First-principles data

Calculations on a Hg substitutional on Cu in tetragonal Cu2LuO4 (I41/a, No. 88) (1 in every 8 substituted) with HSE06 hybrid DFT yield a density of states within about 0.4 eV of the Fermi level of 0.000 states/eV per atom, a net spin moment of the cell of 3 μB and a largest spin moment on one atom of 0.707 μB.